First-principles data

| compound | system | theory | remark | segregation energy ΔE_seg from a bulk Rh substitutional site (negative if bound) [eV] |
|---|---|---|---|---|
| manganese at the Σ3 (111)[11̄0] symmetric tilt grain boundary in fcc rhodium | solute swapped for a Rh atom 2.2 Å from the plane of the boundary, one per 0.75 nm² of boundary area | DFT (r2SCAN) | this method missed its lab check | -0.07 |